DFT results

Task: estimate the r2SCAN with half a core hole result for an O atom (neighbours Zn at 1.96 Å (which has 5 O), Zn at 2.01 Å (4 O), Zn at 2.09 Å (4 O), In at 2.13 Å (5 O)) in a-InGaZnO$_{4}$ obtained at a quenching rate of 3 K ps⁻¹ (defect-free, melt-quenched sample 7, broadened by 1 eV, energy scale aligned to the experimental peak of ZnO) (remark: not checked against measurements; a learned potential made the glass).
Answer: O K-edge absorption cross section at the 1st of 4 peaks 1.33 Mb, σ$_{abs}$ at O K-edge peak 2 of 4 1.06 Mb, O K-edge absorption cross section at the 3rd of 4 peaks 0.75 Mb and absolute height of the 4th of 4 oxygen K-edge XAS peaks 0.43 Mb

Task: estimate the r2SCAN+rVV10 result for a Br atom (bonded to Hf, and to Co of the surface; one of 2 alike) of intact adsorbed HfBr4 on bare Co(0001) slab (adsorption density 1.19 nm⁻²).
Answer: bonded Br–Hf distance 2.62 Å, Br–Co(surf) bond length 2.63 Å and height above the topmost non-hydrogen atom of the adsorbate-free surface 2.8 Å

Task: estimate the r2SCAN meta-GGA result for a single B atom inserted into amorphous WN (averaged over cells, highest saddle of the easiest percolating path) (remark: a learned potential made the glass).
Answer: nearest-neighbour distance of B 1.46 Å and number of nearest neighbours of B 5

Q: What does r2SCAN+rVV10 give for a tetragonal BaTiO$_{3}$(001) thin film (space group P4mm) with platinum (001) top and bottom electrodes shorted together (17 cation planes thick, ending in TiO2, fcc Pt strained to fit the film, abrupt single-domain model, with Al in place of all the outermost cations at its top interface, polarized toward the top interface, at the interface that the polarization points toward) (remark: not checked against measurements)?
A: The distance between the film's outermost cation plane and the first electrode plane is 2.18 Å, the Δz$_{buckling}$ (first electrode layer) is 0.00 Å, the Bader charge summed over the near half of the electrode, per interface area is 0.66 e/nm², the average Bader charge of the film's outermost O atoms is -1.37 e and the furthest extent of the film's oxygen beyond its last cation layer towards the electrode is 0.07 Å.

Q: What does r2SCAN meta-GGA give for the F$_{\mathrm{C}}$-Ga$_{\mathrm{Si}}$ complex in 4H-carborundum (4H stacking, defect charge +2, Si site with 4×C at 1.89 to 1.90 Å plus C site with 4×Si at 1.89 Å) (remark: such values missed their lab check)?
A: The ΔE$_{B}$(C 1s) w.r.t. perfect bulk (initial-state approx., 1 atom, 2.4 Å from defect center) is 0.50 eV, the average change in carbon 1s binding energy from its perfect-crystal value for 2 atoms 2.5 Å from the defect center (initial-state approximation) is 0.53 eV, the ΔE$_{B}$(Si 2p) w.r.t. perfect bulk (initial-state approx., 1 atom, 2.5 Å from defect center) is 1.84 eV, the ΔE$_{B}$(Si 2p) w.r.t. perfect bulk (initial-state approx., 1 atom, 2.6 Å from defect center) is 1.85 eV, the ΔE$_{B}$(Si 2p) w.r.t. perfect bulk (initial-state approx., 1 atom, 3.0 Å from defect center) is 1.76 eV and the ΔE$_{B}$(C 1s) w.r.t. perfect bulk (initial-state approx., 1 atom, 3.1 Å from defect center) is 0.92 eV.

Task: estimate the HSE06 hybrid DFT result for the Be$_{\mathrm{Al}}$-C$_{\mathrm{N}}$ complex in AlN (aluminium nitride) (charge -1, spin 1/2, about C3v symmetry, nucleus: N with 4 Al at 1.88 to 1.93 Å, 3.02 Å from the atom with the most spin, mean of 3 alike).
Answer: a$_{iso}$(¹⁴N) 6.12 MHz, ¹⁴N anisotropic hyperfine constant b (A∥ = a + 2b) 1.69 MHz, ¹⁴N nuclear quadrupole coupling constant 0.08 MHz, net spin within the atom's Voronoi cell 0.031 electrons, s contribution to the site's PAW-sphere spin magnetisation 0.002 electrons and p-orbital spin population in the atom's PAW sphere 0.021 electrons

Task: estimate the r2SCAN meta-GGA result for an O atom (bonded to 2 Ga and 1 Zn; 3.13 Å from the defect) at an O vacancy (charge +2; the missing O was bonded to 2 Ga and 2 Zn; nearest metals Ga at 2.1 Å, Zn at 2.2 Å, Ga at 2.4 Å, Ga at 3.5 Å and Zn at 3.5 Å) in a-Ga-Zn-O (cation ratio Ga:Zn = 2:1) (remark: not checked against measurements; a learned potential made the glass; includes a lasting rearrangement of the glass; without the cell's charged background, about 0.2 eV higher per unit of positive charge; with the core hole its sign may differ).
Answer: initial-state contribution to the O 1s binding energy shift from the average over O atoms in the defect-free film 0.11 eV and initial-state O 1s core-level shift (CLS) from the same atom's binding energy in the pristine structure 0.03 eV

Task: estimate the transition-state theory on RPBE//r2SCAN+rVV10 result for the reaction O-H* + O-GeCl3* → (O)2GeCl2* + HCl (later ligand exchange; following O-H* + GeCl4 → O-GeCl3* + HCl; the grafted Ge is bonded to one O of the surface) on amorphous SiO$_{2}$ with an areal OH density of 4.1 groups/nm² (1.45 nm² simulation cell) (remark: r2SCAN+rVV10 missed its lab check on barriers; a higher saddle may lie on the way; one patch of a glass that a learned potential made).
Answer: log10 k (k in s⁻¹) at 100 °C 0.5, log10 k (k in s⁻¹) at 200 °C 3.0, log10 k (k in s⁻¹) at 300 °C 4.6 and log10 k (k in s⁻¹) at 400 °C 5.7

Task: estimate the r2SCAN meta-GGA result for P trapped at a vacancy of Rh in orthorhombic RhSi (rhodium monosilicide) [Pnma] (5 Rh and 3 Si around P, with one Si hop giving V_Si + Si_Rh).
Answer: smallest ħω of the three localized P modes in a rigid host lattice 34 meV, second-lowest of the three local vibrational mode energies of P (host atoms fixed) 41 meV and highest of the three localised-mode energies of phosphorus (frozen host) 46 meV

Task: estimate the HISS result for H_i near the SiO$_{2}$/GaN interface, both polar faces of GaN (1.8 Å into the amorphous SiO2 from interface 1, the Ga face, (0001), of GaN against SiO2, bonded to 1 O at charge +1, bonded to 1 Ga at charge -1, Fermi level at the VBM of GaN, against H2 molecules) (remark: one site in one model; not checked against measurements).
Answer: formation energy (q = +1) -3.11 eV and formation energy (q = -1) 2.84 eV

Q: What does DD-PBE0 on HSE06 geometries give for the B$_{\mathrm{In}}$-H$_{\mathrm{i}}$ complex in InP (indium monophosphide) (charge 0, spin 1/2, about C3v symmetry, nucleus: H with 1 B at 1.27 Å, part of the defect, 1.94 Å from the atom with the most spin) (remark: this charge is never the stable one)?
A: The ¹H isotropic hyperfine coupling constant is 65.4 MHz, the ¹H anisotropic hyperfine constant b (A∥ = a + 2b) is 22.5 MHz and the net spin within the atom's Voronoi cell is 0.124 electrons.

Task: estimate the LAK on r2SCAN geometries result for nitrogen-doped Si$_{3}$Ge (P-4m2) containing 3.8×10²⁰ cm⁻³ of substitutional N_Si (1.04% of that sublattice) (ordered alloy, neutral dopants repeated periodically, site with 4 Si neighbors, r2SCAN lattice constants of the undoped host, site symmetry m (C$_{s}$), SOC neglected) (remark: not checked against measurements; another form is close in energy, and other methods may prefer it; other states lie between the host-like edges).
Answer: theoretical doped-minus-undoped band gap difference using the host-like band edges 0.012 eV